Computed values

According to r2SCAN+rVV10, La6SbAs2Te3 [C2/m, no. 12] has an elastic shear modulus of 34.6 GPa, an elastic modulus of 87.7 GPa, a negative ratio of transverse to axial strain of 0.27, a mass per unit volume of 6.34 g/cm3, a K of 62.8 GPa and an elastic anisotropy (universal index) of 1.9.